Calculated properties

Crystal & Space group & System & Functional & Remark & Result \\
\hline
Al2Pt & Fm-3m, No. 225 & CaF2-type, (100) biaxial tension, equal in-plane strains, zero out-of-plane normal stress & DFT (r2SCAN) & past the first instability in r2SCAN & mean in-plane true stress σ_∥ (biaxial ε = 24%) 23.8 GPa; mean in-plane true stress σ_∥ (biaxial ε = 26%) 23.7 GPa; mean in-plane true stress σ_∥ (biaxial ε = 28%) 23.5 GPa; mean in-plane true stress σ_∥ (biaxial ε = 30%) 23.1 GPa \\
unsupported 8-cation-layer (101) slab cleaved from ferroelectric o-Hf0.5Zr0.5O2 (Pca21) & - & c as the polar axis, Hf layers alternating with Zr layers, 37 Å² surface cell with 3 H2O added to each side and 1 H⁺ removed from the positive side and placed on the negative side & r2SCAN+rVV10 & not checked against measurements; sensitive to the arrangement of H; the k-mesh can miss a band edge & χ (P⁻ surface) 1.07 eV \\
beta-Ga2O3 & C2/m, No. 12 & strontium substitutional on gallium (Sr_Ga), charge 0, spin 1/2, on the Ga site with 6 O at a mean 2.00 Å, about C1 symmetry, nucleus: Sr with 7 O at 2.25 to 2.95 Å, part of the defect, 2.39 Å from the atom with the most spin & hybrid DFT (HSE06) & a lower, rearranged state exists & f-orbital spin population in the atom's PAW sphere 0.001 electrons \\
initially clean Si(100)-p(2×2) with buckled dimers after adsorption of 6.8 HBr molecules per nm² & - & removal of one surface atom as SiBr4(g), cell area 1.18 nm² & rev-vdW-DF2//r2SCAN+rVV10 & not checked against measurements; a rebuilt layer, which a real surface needn't reach; an upper bound & lowest-energy removal cost among the sites examined, any ligands taken off the surface 2.80 eV \\
amorphous InZnO_x (In/Zn = 2/1) & - & O atom (bonded to 2 In and 1 Zn; 3.01 Å from the defect) at an O vacancy (charge 0; the missing O was bonded to 3 In; nearest metals In at 1.6 Å, In at 2.0 Å, In at 2.4 Å, Zn at 3.1 Å and In at 3.5 Å) & HSE06 on r2SCAN geometries & such values missed their lab check; a learned potential made the glass & ¹⁷O quadrupole coupling constant (C_Q) 4.63 MHz \\
monoclinic ZrO2 & - & germanium substitutional on zirconium next to a lanthanum substitutional on zirconium (Ge_Zr–La_Zr), most stable geometry for each charge state & DD-r2SCAN & not checked against measurements & minimum principal component of the elastic dipole tensor, charge state -1, Fermi level at the valence band maximum (positive for expansion) -0.4 eV; middle of the three eigenvalues of the elastic dipole P, charge state q = -1, Fermi level pinned at the VBM, P > 0 for expansion 10.1 eV; elastic dipole tensor, max. principal value (q = -1, E_F at VBM, > 0 for expansion) 22.5 eV \\
aqueous half-reaction [TiOCl3(OH)]²⁻ + H2O + H⁺ + e⁻ ⇌ [TiCl3(OH)2(H2O)]²⁻ & - & - & PBE0-D3(BJ)/SMD//B3LYP-D4 with 12 explicit outer waters & the method's mean absolute error on like measurements is 0.19 V & standard electrode potential relative to the standard hydrogen electrode (SHE) -0.03 V \\
step HCOOH* → CHOH* + O* on DMBD-precovered Ru(0001) (1.3 DMBD/nm²) & - & 1.59 nm² cell, dmbd: 2,3-dimethylbutadiene & harmonic transition-state theory on optB88-vdW//rev-vdW-DF2 & the same calculation in rev-vdW-DF2 missed its lab check on clean surfaces' barriers; any barrier to entering the layer is left out & log10 of the reactive sticking coefficient at 300 °C, neglecting site blocking by the layer -2.4 \\
substitutional Sn at the Ir site of the Σ5 (310)[001] symmetric tilt grain boundary in CsCl-type IrAl & - & 1 solute atom per 0.85 nm² & DFT (r2SCAN) & not checked against measurements & min E_seg vs. substitutional solute in bulk IrAl (E_seg < 0: segregation favored) -2.91 eV \\
ordered Ga0.5Al0.5Sb & P-4m2, No. 115 & oxygen substitutional on antimony (O_Sb), alloy with an ordered atomic arrangement & hybrid DFT (HSE06) & this method missed its lab check & maximum stable charge state 1 e; lowest stable net charge -1 e \\
GaN & - & manganese substitutional on gallium next to a sulfur substitutional on nitrogen (Mn_Ga–S_N), charge +1, spin 2, about Cs symmetry, nucleus: Mn with 3 N at 1.90 to 1.97 Å and 1 S at 2.34 Å, part of the defect and with the most spin & DD-PBE0 on HSE06 geometries & - & net unpaired spin inside the atomic Voronoi polyhedron 3.707 electrons \\
bare (100) face of Si0.5Ge0.5 reconstructed into a p(2×2) pattern of tilted dimers & - & one impact of a neutral 35 eV Ar atom, normally incident, aimed 0.80 Å from a top-layer Ge atom and 1.81 Å from one 1.5 Å deep, substrate temperature 0 K, depths relative to the highest substrate atom, negative above it & r2SCAN molecular dynamics & one trajectory, not a mean & increase in potential energy at t = 1 fs 0.01 eV; increase in potential energy at t = 6 fs 0.13 eV; increase in potential energy at t = 11 fs 0.87 eV; increase in potential energy at t = 16.2 fs 3.83 eV; increase in potential energy at t = 21.8 fs 13.52 eV; increase in potential energy at t = 23.1 fs 15.63 eV \\
H-decorated O vacancy near the interface of amorphous HfO2 on amorphous SiO2 & - & a-SiO2 side of interface 1, d = 0.8 Å & HISS & one site in one model; a metastable level in HSE06; the same calculation in HSE06 missed its lab check & trap energy E_T − E_V for the +1/0 transition, with respect to the a-HfO2 valence band 5.21 eV \\
diamond (111) (H-terminated apart from the reacting site) & - & reaction H(g) + NH2* → NH* + H2(g) (abstraction by a radical) at a surface C atom, neighbouring C site occupied by H, cell area 0.88 nm² & RPBE//r2SCAN+rVV10 & not checked against measurements & ΔE_ads before reaction (negative if bound) 0.07 eV; E_rxn (separated products vs. separated reactants) -0.39 eV; energy of reaction from isolated reactants to adsorbed products, before any product desorbs -0.39 eV; desorption energy E_des (gaseous product) 0.00 eV \\
F-43m 3C-SiC with S impurities filling 3.12% of the Si sites (N_S = 1.5×10²¹ cm⁻³) & - & periodically repeated neutral impurity with 3m point symmetry, at the pure host's r2SCAN lattice constants, SOC not included & LAK on r2SCAN geometries & not checked against measurements & calculated average position of the impurity-derived gap band with respect to the valence band top 1.40 eV; calculated E_bottom(in-gap impurity band) − E_V 1.07 eV; calculated E_top − E_VBM for the impurity band in the gap 1.52 eV; filling factor of the impurity band within the energy gap 100 %; dopant (S) contribution to the in-gap defect band 24 %; proportion of the impurity-induced gap states on the sulfur atom's nearest neighbours 39 % \\
SiHI2(ads) on Mo3Si(110) (Si-term., 3.7 N(CH3)2/nm² preadsorbed) & - & A = 1.35 nm² & optB88-vdW//rev-vdW-DF2 & the same calculation in rev-vdW-DF2 missed its lab check on clean surfaces; the layer rearranges into a higher form than its reference, and a lower one may exist; an adsorbed state may be short-lived; the search may have missed a lower arrangement of the layer & adsorption energy penalty vs. the clean surface (positive = weaker binding) 0.69 eV \\
2H-MoS2 (P63/mmc) with As on 1.56% of the S sites (5.8×10²⁰ cm⁻³) & - & bulk layered crystal, periodic array of neutral dopants, at the undoped r2SCAN+rVV10 lattice, no spin-orbit coupling & TASK on r2SCAN+rVV10 geometries & not checked against measurements & Fermi level depth below the valence band maximum (undoped host, rigid-band approximation, same hole concentration) 0.335 eV; density of states at the Fermi energy for a rigid-band model of the pristine host with equal hole density 2.8e+21 per eV per cm³ \\
oxygen interstitial defect in amorphous In-Ga-Zn oxide of metal composition In:Ga:Zn = 2:1:3 & - & at a site where it rests at charge 0 as a peroxide ion, with O bonded to Zn at 1.95 Å, Zn at 2.13 Å, In at 2.24 Å, and O bonded to Zn at 2.02 Å, Ga at 2.16 Å, Zn at 2.47 Å & HSE06 (relaxed in HSE06) & a learned potential made the glass; not checked against measurements, and a related check on crystals missed; one site in one model & (0/-2) transition level above the valence band 1.39 eV \\
wurtzite ZnO & P63mc & vacancy of Zn next to interstitial H, net spin 1 μB at charge 0 and 0 μB at charge -1 & r2SCAN + one-dimensional multiphonon theory with HSE06 coupling & depends on the cell's size; near or past the s-wave limit, so it only shows fast capture; such values missed their lab check badly, and real capture can be far faster & direct NMP hole capture cross section, 300 K, charge state -1 1.2e-13 cm² \\
pristine AlN(10-10) & - & C atom (in C6H16NSi; bonded to 3 H and C; C-C 1.53 Å) of reacted SiH3(NiPr2) (split into C6H16NSi (on Al and N) and H (on Al)), surface coverage 1.08 nm⁻² & r2SCAN ΔSCF on r2SCAN+rVV10 geometries & not checked against measurements; other products may be lower & ΔE_B(C 1s) relative to C coordinated by 3 H and one C in SiH3(NiPr2) gas -0.30 eV; initial-state C 1s CLS vs. C with 3 H and one C as nearest neighbors in SiH3(NiPr2) vapor 0.84 eV; C 1s final-state shift vs. C with 3 H and one C as nearest neighbors in SiH3(NiPr2) vapor -1.14 eV \\
protolytic elimination of HF from Nb(OH)F4 + H2O to form Nb(OH)2F3 in the gas phase & - & - & ωB97M-V//ωB97X-D3(BJ) & this method missed its lab check on activation energies; the saddle lies below the separated products & enthalpy of the singlet transition state relative to the separated reactants at 298 K 3.9 kJ/mol \\
ordered Sc0.125Al0.875N & Cm, No. 8 & palladium in an interstitial position (Pd_i), alloy with an ordered atomic arrangement & hybrid DFT (HSE06) & a lower state may be missing; less sure for a partly filled d or f shell; the host's gap may be too narrow; this method missed its lab check & (+2/+1) double donor level above the valence band 1.14 eV; (+2/+1) double donor level below the conduction band 4.21 eV \\
Si3Ge (P-4m2) with a substitutional Sb concentration of 3.8×10²⁰/cm³ (1.04% of Si lattice sites) & - & ordered (non-random) alloy, ordered array of neutral dopants, site adjacent to 2 Si and 2 Ge atoms, undoped-host r2SCAN cell, site point group C2v, SOC off & DFT (r2SCAN) & not checked against measurements; another form is close in energy, and other methods may prefer it & band velocity renormalization v/v_undoped at the Fermi surface (corrected for Brillouin-zone folding) 1; fraction of spectral weight remaining in the unfolded band at the Fermi surface (FS) 99 %; relative Sb weight in the band's Fermi-surface states 2.5 %; band weight on replaced host atom (undoped, at FS) 0.7 % \\
HF-assisted oxidation by H2O2 in water of the Ge-Si bond in a GeH(SiH3)(OH)-SiH3 cluster representing SiGe & - & +3 explicit H2O, [etchant] = 1 mol/L, preassociated, alternative to the lowest path, stepwise oxidation & r2SCAN-D4/SMD//B3LYP-D4 & this method missed its lab check; ωB97M-V's barriers for Ge and SiGe are far above those from measured etch rates & Δ‡G at 25 °C (greatest increase from the reactants or any preceding local minimum) 59.6 kJ/mol \\